First-principles data

Crystal & Case & Method & Remark & Result \\
\hline
one N atom replacing one O atom in amorphous In-Zn oxide (In:Zn atomic ratio 1:3) & site average, E$_{F}$ at the conduction-band edge, referenced to ½N$_{2}$ and ½O$_{2}$ & r²SCAN & a learned potential made the glass; not checked against measurements, and a related check on crystals missed; a single hole may be bound too weakly & formation energy (charge 0) 4.51 eV \\
AlH$_{2}$(N(CH$_{3}$)$_{3}$)(ads) on Pt(111) & - & optB88-vdW//rev-vdW-DF2 & the same calculation in rev-vdW-DF2 missed its lab check; a pose with a barely broken bond is lower; some starts fell apart, so it may be short-lived & formation energy (against Al(s), CH4(g), NH3(g) and H2(g)) 2.00 eV \\
Al-terminated θ-CuAl$_{2}$(001) with adsorbed cyclo[CCCHCHCH] & - & rev-vdW-DF2 & this method missed its lab check; the surface itself rearranges & formation energy (against CH4(g) and H2(g)) 5.50 eV \\
interstitial O in amorphous In-Zn oxide (In:Zn = 1:5) & at a site where it rests at charge 0 as a peroxide ion, with O bonded to Zn at 1.99 Å, Zn at 2.01 Å, Zn at 2.30 Å, and O bonded to Zn at 1.96 Å, Zn at 2.05 Å, Fermi level at the conduction band minimum, against ½O2 & HSE06 (relaxed in HSE06) & a learned potential made the glass; not checked against measurements, and a related check on crystals missed; one site in one model & formation energy (charge 0) 0.85 eV; formation energy (charge -1) 0.90 eV; formation energy (charge -2) 0.10 eV \\
Ta(CH3)(NH2)Cl2 adsorbed on N-terminated ε-TaN(10-11) & - & r²SCAN+rVV10//rev-vdW-DF2 & the same calculation in rev-vdW-DF2 missed its lab check; some starts fell apart, so it may be short-lived & formation energy (against Ta(s), CH4(g), HCl(g), NH3(g) and H2(g)) -5.60 eV \\
NH$_{2}$NH on NH-precovered Ir(111) (7.8 NH/nm²) & slab cell with a surface area of 1.03 nm² & rev-vdW-DF2 & this method missed its lab check on clean surfaces; the layer rearranges into a higher form than its reference, and a lower one may exist & formation energy (against NH3(g) and H2(g)) 1.62 eV; change in adsorption energy from the clean surface (positive if weaker) 1.28 eV \\
interstitial H near the interface of Al2O3 on As-terminated In0.5Ga0.5As(001) & 0.3 Å into the amorphous Al2O3 from interface 2, the lower As-terminated (001) face of In0.5Ga0.5As against Al2O3, bonded to 1 O at charge +1, bonded to 2 Al at charge -1, Fermi level at the VBM of In0.5Ga0.5As, against H2 molecules & HISS & one site in one model; its depth differs with its charge; not checked against measurements & formation energy (charge -1) 1.28 eV \\
molecular N$_{2}$ trapped interstitially in an amorphous In/Ga/Zn oxide, In:Ga:Zn = 1:1:2 & adjacent to a void, where the charge 0 state is an N$_{2}$ molecule with no metal bound to either N, Fermi energy at the conduction band edge, relative to gaseous N$_{2}$ & HSE06 & a learned potential made the glass; not checked against measurements; without dispersion; one site in one model & formation energy (charge 0) 0.67 eV \\
interstitial O near the interfaces of the HfO$_{2}$/SiO$_{2}$ stack on Si(001) & 0.8 Å into the Si from interface 1, the upper (001) face of Si against SiO2, bonded to 2 Si at charge 0, Fermi level at the VBM of Si, against O2 molecules & HISS & one site in one model; not converged with the cell's size; not checked against measurements & formation energy (charge 0) -4.39 eV \\
BO* on Al/Ni-terminated NiAl(110) & - & rev-vdW-DF2 & this method missed its lab check & formation energy (against BH3(g), H2O(g) and H2(g)) -1.85 eV \\
one N atom replacing one O atom in amorphous In-Ga oxide (In:Ga atomic ratio 1:1) & site: O, original neighbors: Ga 1.89 Å, Ga 1.92 Å, In 2.16 Å, Ga 2.20 Å, Fermi level: CBM, reference states: ½N$_{2}$ and ½O$_{2}$ & HISS & a learned potential made the glass; not checked against measurements, and a related check on crystals missed; a single hole may be bound too weakly; one site in one model & formation energy (charge 0) 5.05 eV \\
atomic Si adsorbed on Si-terminated tetragonal WSi2(112) & - & RPBE//rev-vdW-DF2 & the same calculation in rev-vdW-DF2 missed its lab check & formation energy (against SiH4(g) and H2(g)) 0.05 eV \\
cyclo-C(CCH)CCHCHCHCH adsorption structure on Mo(110) & - & optB88-vdW//rev-vdW-DF2 & the same calculation in rev-vdW-DF2 missed its lab check & formation energy (against CH4(g) and H2(g)) 6.45 eV \\
N on O's site in amorphous In-Ga-Zn oxide (In:Ga:Zn = 2:3:1) & at an O site originally bonded to Ga at 1.84 Å, Ga at 1.87 Å, In at 2.07 Å, Fermi level at the conduction band minimum, against ½N2 and ½O2 & r²SCAN & a learned potential made the glass; not checked against measurements, and a related check on crystals missed; a single hole may be bound too weakly; one site in one model & formation energy (charge 0) 4.55 eV \\
adsorbed cyclo-CH$_{2}$CH$_{2}$CHCHCH on the Si-terminated (210) surface of HfSi (indexed with b < c < a) & - & rev-vdW-DF2 & this method missed its lab check & formation energy (against CH4(g) and H2(g)) 4.58 eV \\
MoH2(cyclo[CCHCHCHCH])Cp adsorbed on Si-terminated tetragonal MoSi2(112) & - & r²SCAN+rVV10//rev-vdW-DF2 & the same calculation in rev-vdW-DF2 missed its lab check & formation energy (against Mo(s), CH4(g) and H2(g)) 11.10 eV \\
oxygen interstitial (O_i) in a-In-Ga-Zn-O with In:Ga:Zn = 2:1:1 & relative to (1/2)O$_{2}$ with E$_{F}$ at the CB minimum, site whose relaxed q = 0 state is a peroxy group, bonds in Å: first O to Ga 2.09 and In 2.29, second O to In 2.18 and 2.19 & HSE06 (relaxed in HSE06) & a learned potential made the glass; not checked against measurements, and a related check on crystals missed; one site in one model & formation energy (charge 0) 0.85 eV; formation energy (charge -1) 0.30 eV; formation energy (charge -2) -0.78 eV \\
oxygen interstitial (O_i) in a-In-Ga-Zn-O with In:Ga:Zn = 3:1:1 & at a site where it rests at charge 0 as a peroxide ion, with O bonded to In at 2.19 Å, In at 2.24 Å, and O bonded to Zn at 2.05 Å, In at 2.21 Å, In at 2.22 Å, Fermi level at the conduction band minimum, against ½O2 & r²SCAN & a learned potential made the glass; not checked against measurements, and a related check on crystals missed; a single hole may be bound too weakly; one site in one model & formation energy (charge -1) 0.46 eV \\
interstitial O in amorphous In-Ga-Zn oxide (In:Ga:Zn = 4:1:1) & at a site where it rests at charge 0 as a peroxide ion, with O bonded to In at 2.16 Å, In at 2.18 Å, and O bonded to Zn at 2.07 Å, In at 2.32 Å, In at 2.40 Å, Fermi level at the conduction band minimum, against ½O2 & r²SCAN & a learned potential made the glass; not checked against measurements, and a related check on crystals missed; one site in one model & formation energy (charge 0) 0.58 eV; formation energy (charge -2) -1.00 eV \\
an O vacancy near the interface of amorphous Al2O3 on amorphous In3GaZn2O8 & 3.3 Å into the amorphous Al2O3 from interface 1, at a site bonded to 4 Al, Fermi level at the VBM of amorphous In3GaZn2O8, against O2 molecules & HISS & one site in one model; not checked against measurements & formation energy (charge 0) 7.37 eV \\
CH$_{2}$CHCH(ads) on CoSi$_{2}$(111) with Si termination and a precoverage of 16.1 Si/nm² & slab cell with a surface area of 1.12 nm² & rev-vdW-DF2 & this method missed its lab check on clean surfaces & formation energy (against CH4(g) and H2(g)) 2.59 eV; change in adsorption energy from the clean surface (positive if weaker) -0.16 eV \\
interstitial O$_{2}$ in low-density a-InGaZnO$_{4}$ (5.24 g/cm³) & at a void-edge site hosting molecular O$_{2}$ (S = 1) at q = 0, neither O coordinated to a metal, E$_{F}$ = E$_{C}$, O$_{2}$ gas reference & HSE06 & a learned potential made the glass; not checked against measurements, and a related check on crystals missed; without dispersion; one site in one model & formation energy (charge 0) 0.31 eV; formation energy (charge -1) 0.30 eV; formation energy (charge -2) 0.11 eV \\
F_i defect in amorphous Ga-Zn oxide, cation ratio Ga:Zn = 2:1 & site occupied as fluoride at defect charge -1, F shared by two Ga cations 1.93 and 1.99 Å away, electron chemical potential at the CBM, ½F$_{2}$ reference state & HSE06 & a learned potential made the glass; not checked against measurements; one site in one model & formation energy (charge -1) -3.46 eV \\
one N atom replacing one O atom in amorphous Ga-Zn oxide (Ga:Zn atomic ratio 1:1) & relative to half a molecule each of N$_{2}$ and O$_{2}$, electron chemical potential at the CBM, O site with original nearest neighbours Ga at 1.84, 1.89 Å and Zn at 1.91 Å & DD-PBE0 & a learned potential made the glass; not checked against measurements, and a related check on crystals missed; a single hole may be bound too weakly; one site in one model & formation energy (charge 0) 4.29 eV \\
CH$_{2}$C adsorbed on the (010) surface of NiSi with mixed Ni/Si termination (lattice parameters b < a < c) & - & r²SCAN+rVV10//rev-vdW-DF2 & the same calculation in rev-vdW-DF2 missed its lab check & formation energy (against CH4(g) and H2(g)) 1.81 eV \\
Ru(10-11) with adsorbed CCHCCHC & - & optB88-vdW//rev-vdW-DF2 & the same calculation in rev-vdW-DF2 missed its lab check & formation energy (against CH4(g) and H2(g)) 4.84 eV \\
N_O in a-Ga$_{2}$O$_{3}$ & O site with O–Ga bonds of 1.82, 1.87 and 2.16 Å before defect formation, ε$_{F}$ at the CBM, μ = ½E(N$_{2}$) and ½E(O$_{2}$) & HSE06 & a learned potential made the glass; not checked against measurements, and a related check on crystals missed; a single hole may be bound too weakly; one site in one model & formation energy (charge 0) 4.64 eV \\
TiCpCl2 adsorbed on Al-terminated γ-TiAl(110) & - & r²SCAN+rVV10//rev-vdW-DF2 & the same calculation in rev-vdW-DF2 missed its lab check; the energy of spin polarization is rev-vdW-DF2's; the slab's lower magnetic state isn't used & formation energy (against Ti(s), CH4(g), HCl(g) and H2(g)) 1.11 eV \\
substitutional nitrogen impurity (N_O) in amorphous In-Ga-Zn-O of composition In:Ga:Zn = 1:1:4 & fourfold oxygen site, Zn–O bonds of 1.99, 2.03, 2.04 and 2.09 Å before substitution, ε$_{F}$ at the CBM, ½N$_{2}$ and ½O$_{2}$ as references & DD-PBE0 & a learned potential made the glass; not checked against measurements, and a related check on crystals missed; one site in one model & formation energy (charge +1) 6.00 eV; formation energy (charge -1) 3.22 eV \\
one N atom replacing one O atom in amorphous In-Ga oxide (In:Ga atomic ratio 1:2) & relative to half a molecule each of N$_{2}$ and O$_{2}$, electron chemical potential at the CBM, O site with original nearest neighbours Ga at 1.81, 1.86 Å and In at 2.06 Å & HISS & a learned potential made the glass; not checked against measurements, and a related check on crystals missed; one site in one model & formation energy (charge +1) 6.73 eV; formation energy (charge -1) 3.79 eV \\
one F atom replacing one O atom in amorphous Ga-Zn oxide (Ga:Zn atomic ratio 1:5) & O site with d(O–Ga) = 1.81 Å and d(O–Zn) = 1.86, 1.92 Å in the defect-free cell, ε$_{F}$ at CBM, μ = ½E(F$_{2}$) and ½E(O$_{2}$) & DD-PBE0 & a learned potential made the glass; not checked against measurements; one site in one model & formation energy (charge +1) -0.26 eV \\
atomic O on Cu(111) & - & r²SCAN+rVV10//rev-vdW-DF2 & the same calculation in rev-vdW-DF2 missed its lab check & formation energy (against H2O(g) and H2(g)) 0.50 eV \\